| formula | symmetry | functional | result |
|---|---|---|---|
| Be2GeSiP4 | I-4 | GAM | volume per atom 17.1 Å^3/atom |
| Cu2In | P4/nmm | r2SCAN meta-GGA | electron-phonon resistivity at 300 K 5.4 uOhm cm |